We ran HSE06 on C22H28N2O2S2 (C2) and found that its theoretical Eg is 4.22 eV.

We ran r2SCAN+U+rVV10 on Ag2HgMnCl6 (No. 146) and found that its mean atomic volume is 23.0 Å³/atom.

We ran r2SCAN+rVV10 on Rb3Np2ZrS6 (No. 12) and found that its average Rb Bader charge is 0.78 e, its average Np Bader charge is 1.83 e, its average Zr Bader charge is 2.02 e and its average S Bader charge is -1.34 e.

When Ba2Cu4SnSb3 (No. 115) is calculated with r2SCAN, the Ba-5d N(EF) per eV per Ba atom is 0.26, the Cu-3d N(EF) per eV per Cu atom is 0.13, the Sn-5s N(EF) per eV per Sn atom is 0.020, the Sn-5p N(EF) per eV per Sn atom is 0.48, the Sb-5s N(EF) per eV per Sb atom is 0.026 and the Sb-5p N(EF) per eV per Sb atom is 0.40.

When Rb3P2Cl9 (No. 164) is calculated with r2SCAN+rVV10, the mean Bader basin volume V_Bader of Rb is 27.2 Å³, the mean Bader basin volume V_Bader of P is 12.1 Å³ and the mean Bader basin volume V_Bader of Cl is 29.4 Å³.

When Sr3InGa (No. 63) is calculated with r2SCAN, the shear modulus is 16.7 GPa, the Young's modulus is 40.2 GPa, the Poisson ratio is 0.20, the volumetric mass density is 4.08 g/cm^3, the bulk modulus B is 22.4 GPa and the elastic anisotropy (universal index) is 0.22.

We ran r2SCAN+U on Mg2CdPuO6 (No. 146) and found that its net magnetic moment μ is 0.20 Bohr magnetons per atom.

We ran r2SCAN on Mn5Co6Al (No. 65) and found that its mean atomic volume is 11.4 Å³/atom.

When ScZrNiZn (No. 216) is calculated with r2SCAN, the C11 is 158 GPa, the C12 is 89.0 GPa and the C44 is 46.0 GPa.

We ran r2SCAN+rVV10 on K3LiZr2Te6 (No. 12) and found that its mean Bader basin volume V_Bader of K is 22.0 Å³, its mean Bader basin volume V_Bader of Li is 4.3 Å³, its mean Bader basin volume V_Bader of Zr is 15.3 Å³ and its mean Bader basin volume V_Bader of Te is 47.5 Å³.

When La3Ga2Al3 (Cmcm) is calculated with r2SCAN, the plasma frequency is 2.32 eV, the Fermi velocity vF (rms) is 3.02 ×10⁵ m/s, the electrical resistivity times electron MFP is 29.2 ×10⁻¹⁶ Ω m², the minimum plasma frequency is 1.78 eV, the Drude plasma energy (maximum over directions) is 2.65 eV and the ρλ along the most favorable axis is 22.9 ×10⁻¹⁶ Ω m².

We ran HSE06 on La2YAgS5 (No. 36) and found that its theoretical smallest valence-to-conduction band separation at the same k-point is 1.10 eV and its theoretical band gap with SOC is 1.00 eV.

When Ti10ZnSb5 (No. 97) is calculated with r2SCAN, the plasma frequency is 2.09 eV, the Fermi velocity vF (rms) is 1.93 ×10⁵ m/s, the electrical resistivity times electron MFP is 24.4 ×10⁻¹⁶ Ω m², the minimum plasma frequency is 1.54 eV, the Drude plasma energy (maximum over directions) is 2.89 eV and the ρλ along the most favorable axis is 14.3 ×10⁻¹⁶ Ω m².

We ran r2SCAN on D024 ZrPt3 (No. 194) and found that its Zr-4d N(EF) per eV per Zr atom is 0.072 and its Pt-5d N(EF) per eV per Pt atom is 0.068.

When Bi(TeO3)F (Pca21) is calculated with r2SCAN shifted to the HSE06 gap + SOC, the long-wavelength index of refraction is 2.17, the ion-clamped dielectric constant is 4.69, the refractive index at 589 nm is 2.24, the static electronic birefringence is 0.085, the Δn at 589 nm is 0.098 and the constringence is 20.

Experimentally, RbHSO4 (monoclinic, P21/c) has a density of 2.9 g/cm³ (298 K). We ran r2SCAN on RbHSO4 (No. 14) and found that its energy above hull (E_hull) is 0.0 meV per atom, its cohesive energy is 4.15 eV/atom and its volumetric mass density is 2.90 g/cm^3.